First-principles data

compound, case, method, remark, "excess energy per surface area (mean of both faces, relative to the crystal) [J/m²]", energy relative to the bulk monoclinic (P21/c) phase [meV per cation], magnitude of the difference between its faces' vacuum levels [eV]
free-standing (101) slab of nonpolar orthorhombic (Pbcn) HfO2 with 3 cation layers, "indices based on a 4.9 × 5.7 × 5.2 Å unit cell, bare surfaces", r2SCAN+rVV10, "not checked against measurements; the film left that phase as it relaxed, and what it became depends on the search", 1.596, 1475.6, 0.01